Co3 Nb1 Ti2 (C2/c)
functional: PBEsol
a: 7.661 Å
unit-cell edge length b: 11.71 Å
lattice constant c: 4.052 Å